crystal; symmetry; method; remark; net moment [μB/atom]
As2O3; Cc; HSE06+D3; -; 0.00
NiPd₂O₃; Cm, monoclinic; r2SCAN+U; -; 0.01
SrCdPb; P63mc; DFT (r2SCAN); -; 0.00
Co₂RuO₄; Imm2, orthorhombic; DFT (r2SCAN); -; 0.00
RuNF₂; P2/m, monoclinic; r2SCAN+rVV10; the magnetic order is undecided; 0.02
VMo2Cr; Pmna; DFT (r2SCAN); -; 0.00
BaCo₂AsP; I4mm, tetragonal; DFT (r2SCAN); the magnetic order is undecided; 0.22
LiCuO₂; C2/m, monoclinic; r2SCAN+U+rVV10; -; 0.00
MgIrAs2Se6; Pbca; r2SCAN+rVV10; -; 0.00
MgAl2S4; Fd-3m; DFT (r2SCAN); -; 0.00
MnVO₂; R3̄m, rhombohedral; DFT (r2SCAN); -; 0.00
CrV2O7; C2/c; DFT (r2SCAN); the magnetic order is undecided; 0.20
CoAs₂ (cobalt diarsenide); Pa3̄, cubic; DFT (r2SCAN); -; 0.00
NiAs-type aluminum phosphide; P6₃/mmc, hexagonal; r2SCAN+rVV10; -; 0.00
TiNbSn₂; Pmm2, orthorhombic; DFT (r2SCAN); -; 0.00
MgNpRuO₆; P4₂nm, tetragonal; DFT (r2SCAN); -; 0.00